{"compound": "trigonal TaTi₂Se₄Te₂", "space_group": "P3m1", "method": "SCAN+rVV10", "density of states N(E) averaged over approximately EF ± 0.2 eV [states/eV per atom]": 0.708}
{"compound": "rhombohedral zinc(II) oxide", "space_group": "R3m", "system": "ε_biax = -3% in the (10-10) plane, all other strains zero", "method": "PBEsol+D3", "calculated minimum direct band gap [eV]": 0.907, "measured": "unstrained ZnO (P63mc): band gap 3.3 eV (298 K)"}